Computed values

compound, space group, functional, remark, magnetization M [μB/atom]
KO₆V₃, C2/c, r2SCAN+U, -, 0.00
CaGa₂Zn₂, I4/mmm, DFT-r2SCAN, -, 0.00
Fe₂Ge₂Sr, C2/m, DFT-r2SCAN, -, 0.00
Li₆O₇Si₂, P4̄2₁m, r2SCAN+rVV10, -, 0.00
NdSn3Sb5, P3m1, DFT-PBEsol, 4f moments left out, 0.00
BiCa₂H, P4/nmm, r2SCAN+rVV10, -, 0.00
LiO₄V₃, P2₁, r2SCAN+U, -, 0.00
B₆LaMn₁₂, R3̄m, DFT (LDA), -, 0.00
YbIrSn, P-62m, DFT-r2SCAN, -, 0.00
Li₂O₂·2H₂O, Immm, DFT-r2SCAN, -, 0.00
N₃TaTi₂, Immm, DFT-r2SCAN, -, 0.00
AsBeCu, P4/nmm, DFT-r2SCAN, -, 0.00
Ni₃O₈Ra₃, P3̄m1, r2SCAN+U, -, 0.43
I₂Pt₂Se, I4̄m2, optB86b-vdW, -, 0.00
AlBa₃Sb₃, Cmce, r2SCAN+rVV10, -, 0.00
Bi₂Cs₂Th, Ibam, r2SCAN+rVV10, -, 0.00
CsTe, P6̄2m, DFT-PBE, -, 0.00
NiPdZr₄, I422, DFT-r2SCAN, -, 0.00
GaGeMn₂Y, I4mm, DFT-r2SCAN, -, 0.00
CuErGe, P6₃mc, DFT-r2SCAN, 4f moments left out, 0.00
Cs₄Np₃O₁₂Ra, Amm2, r2SCAN+rVV10, -, 0.00
Mn₂O₇Si₂, Cm, r2SCAN+U, -, 0.00
Co₃Ga₂Ge₂, R3m, DFT-r2SCAN, -, 0.00
NaO₃P, C2, DFT-HSE06, -, 0.00